Calculated properties

[r²SCAN] Ta3Al5 (space group Pmmm): lattice constant a = 3.856 Å, lattice constant b = 4.050 Å, c lattice constant = 8.247 Å, density = 8.738 g/cm³, average nearest-neighbor distance = 2.758 Å, minimum first-shell distance around Al = 2.719 Å
[GGA-PBEsol] Y2Si2O5Se2 (space group I4/mmm), at 4 GPa: lattice constant a = 3.515 Å, c lattice constant = 23.85 Å, density = 5.320 g/cm³, average nearest-neighbor distance = 2.027 Å, average nearest-neighbor distance at the 5-coordinate Si site = 1.770 Å
[r²SCAN] KScF4 (space group I-4m2): calculated smallest valence-to-conduction band gap at the same k-point = 6.462 eV
[GGA-PBEsol] Pb2TiRuO6 (space group I4/m), +1.6% uniaxial strain along [001]: V/N = 12.1 A^3/atom
[PET-OMAD-S (machine-learned potential)] TiNi (space group P4/nmm), +3% biaxial strain in the (001) plane, other dimensions held: energy difference ΔE with respect to the unstrained lattice = 22.00 meV per atom, mean in-plane stress σ∥ (positive = tensile) = 8.382 GPa
[LDA] W2MoSi4Ge2 (space group C2), -2.4% biaxial strain in the (001) plane: V/N = 13.3 A^3/atom
[PET-OMAD-S (machine-learned potential)] BaCaTi2O6 (space group P4/mmm), +1% uniaxial strain along [110]: energy difference ΔE with respect to the unstrained lattice = 1.030 meV per atom, uniaxial stress (tension positive) = 2.736 GPa
[MACE-MPA-0 (machine-learned potential)] marcasite-type FeSe2 (space group Pnnm), +3% uniaxial strain along [001], other dimensions held: energy difference ΔE with respect to the unstrained lattice = 7.052 meV per atom, uniaxial stress (tension positive) = 4.641 GPa